{"formula": "Cr₂CoIr₈", "sg": "C2/m", "xc": "r²SCAN", "modulus of the Cr atomic spin moment with SO coupling [Bohr magnetons]": 2.38, "modulus of the Co atomic spin moment with SO coupling [Bohr magnetons]": 2.00}
{"formula": "Zr3Co8Ir", "sg": "R3m", "xc": "r²SCAN", "modulus of the Ir atomic spin moment with SO coupling [Bohr magnetons]": 0.47, "total spin moment M_spin with spin–orbit coupling (SOC) [μB per formula unit]": 10.89}
{"formula": "Fe₄Te₃Se", "sg": "C2", "xc": "r2SCAN+rVV10", "modulus of the Fe atomic spin moment with SO coupling [Bohr magnetons]": 3.03}
{"formula": "RbNaNpCl6", "sg": "P-31c", "xc": "r2SCAN+rVV10", "modulus of the Np atomic spin moment with SO coupling [Bohr magnetons]": 2.72, "total spin moment M_spin with spin–orbit coupling (SOC) [μB per formula unit]": 2.87}
{"formula": "Ti₆ZnBi", "sg": "Pm3̄", "xc": "r²SCAN", "modulus of the Ti atomic spin moment with SO coupling [Bohr magnetons]": 0.51}
{"formula": "Ta₃Fe", "sg": "Pm3̄n", "xc": "r²SCAN", "modulus of the Fe atomic spin moment with SO coupling [Bohr magnetons]": 2.31}
{"formula": "HgVSbI6", "sg": "P312", "xc": "r2SCAN+U+rVV10", "modulus of the V atomic spin moment with SO coupling [Bohr magnetons]": 2.64, "total spin moment M_spin with spin–orbit coupling (SOC) [μB per formula unit]": 2.61}
{"formula": "Cr₂SnGeO₈", "sg": "C2/m", "xc": "r2SCAN+U", "modulus of the Cr atomic spin moment with SO coupling [Bohr magnetons]": 1.80, "total spin moment M_spin with spin–orbit coupling (SOC) [μB per formula unit]": 4.00}